Computed values

crystal  symmetry  method  remark  E_f [eV atom⁻¹]  experiment
SnO2  P6422  PBE  -  -1.26  SnO2 (rutile, P42/mnm): formation enthalpy = -138.8 kcal/mol, or -2.006 eV/atom
Mg3Li2As2Se  P4/mmm  PBEsol  -  -0.72  -
Ta2Te  P4/nmm  SevenNet-l3i5 (machine-learned potential)  doubtful: it includes the strain energy of another functional's geometry  -0.23  -
VHfSi4  Amm2  PBE  -  -0.39  -
AlB3Sb4  P-43m  PBEsol+D3  doubtful: it includes the strain energy of another functional's geometry  0.41  -
SnAlSrH  P3m1  r²SCAN  -  -0.55  -
ScGeSbTeSe3  Pm  PBE  doubtful: it includes the strain energy of another functional's geometry  -0.71  -
AlZnMn2  P4/mmm  PBEsol  -  -0.06  -
GeSiN2O  Cm  SevenNet-0 (machine-learned potential)  -  -1.14  -
β-AlNi  -  PBE  doubtful: it includes the strain energy of another functional's geometry  -0.66  formation enthalpy = -28.3 kcal/mol (CsCl type, 298 K)
ordered Mo0.5W0.5O3  P4mm  PBEsol  -  -2.10  -
GeSb2Se4  R3m  rev-vdW-DF2  -  -0.25  -
ordered GaAs0.75P0.25  P-43m  PBE  -  -0.36  -
TaNbC2  C2/m  PBE  -  -0.65  -
Ru5CoLu2B4  Cmmm  MACE-MPA-0 (machine-learned potential)  -  -0.49  -
ZrSnSr2O6  I4/m  r²SCAN  -  -3.09  -